Computed values

Crystal & Symmetry & Method & Mean electron mass [electron masses] \\
\hline
Li4BeN2 & R-3m & r²SCAN & 0.62 \\
ZrF4·3H2O & P2_1/c & r²SCAN+rVV10 & 8.80 \\
Ni2ScGeO6 & P1 & r²SCAN+U & 3.80 \\
C16H12K2O6 & P2_1/c & r²SCAN+rVV10 & 6.30 \\
K2UI5 & Pnma & r²SCAN+U & 3.70 \\
K2NaPaTe4 & P2/m & r²SCAN+rVV10 & 9.80 \\
AgCdInF6 & P42nm & r²SCAN & 0.47 \\
HgZn(AsO4)(OH) & Pnma & r²SCAN & 0.39 \\
CsNaOsCl6 & C2 & r²SCAN+rVV10 & 33.00 \\
CPO2NF2 & I-4 & r²SCAN+rVV10 & 8.90 \\
CsWBr6 & C2/c & r²SCAN+U+rVV10 & 2.90 \\
BaMgS2 & Pnma & r²SCAN+rVV10 & 0.50 \\
La4MgSi3O13 & P6_3 & r²SCAN & 1.00 \\
CuZn2F8 & P-1 & r²SCAN+rVV10 & 44.00 \\
KNa2MnS4 & I-42m & r²SCAN+rVV10 & 2.60 \\
AgAsSe2 & R-3m & r²SCAN & 0.16 \\